First-principles data

Compound; Case; Theory; Remark; Em of the Cl interstitial/interstitialcy along [-101] [eV]; Em of the Cl interstitial/interstitialcy along [1-21] [eV]
Cl diffusion along the coincidence interface of Cu(111) with O-terminated α-quartz SiO2(0001); matched at 4:1 surface cells, rotated by 0°, SiO2 strained by 2.8% and 2.8%; r²SCAN; "this method missed its lab check; an idealized interface; may depend on the cell's width"; 1.91; 1.91